Computed values

Formula; Space group; System; Theory; Ionization energy [eV]
rutile-type ZrO2(001); -; film thickness 8.1 Å; DFT (PBEsol); 5.18
rhombohedral Al2PAs(11-20); R3m; film thickness 4.0 Å; PBE+D3; 5.67